Calculated properties

Compound & Symmetry & System & Theory & Remark & Result \\
\hline
intermetallic TiV$_{5}$ & C2/m & Hf substitutional on Ti, 1-in-4 replacement & HSE06 hybrid DFT & - & electronic DOS in a window of about ±0.4 eV centered on the Fermi energy 0.907 states/eV per atom \\
Ge2Si3 & I-4m2 & neutral Si vacancy (site 3 of 3), 30-atom cell, Ge-rich & TPSS & doubtful: it includes the strain energy of another functional's geometry & formation energy E$_{f}$ 2.88 eV \\
intermetallic BaSrPt & P3m1 & (11-20) facet, 4.4 Å slab & HSE06 hybrid DFT & doubtful: it includes the strain energy of another functional's geometry & specific surface energy 0.49 J m-2 \\
ScAgH$_{4}$Cr$_{2}$O$_{10}$ & P-1 & neutral O-site vacancy (site 3 of 5), periodic cell with 36 atoms & AM05 & - & total spin moment per cell 2 Bohr magnetons \\
AgCdInS3 & Cm & (010) surface, 6.1 Å film & DFT (PBEsol) & - & calculated direct gap E$_{g}$,dir 1.250 eV \\
BaNi4O8 & R-3m & Mn substituting for Ni (site 1 of 2), 1 in 8 & r2SCAN meta-GGA & - & total spin moment per cell 6.836 Bohr magnetons; largest local spin magnetic moment μ$_{spin}$ 2.786 Bohr magnetons \\
Ra2LaOsO6 & Fm-3m & - & r2SCAN meta-GGA & not the ground state & largest local spin magnetic moment μ$_{spin}$ 1.622 Bohr magnetons \\
Al4Zr2C5 & R-3m & Ag substituting for Zr, 1 in 6 & r2SCAN meta-GGA & - & electronic DOS in a window of about ±0.4 eV centered on the Fermi energy 0.253 states/eV per atom \\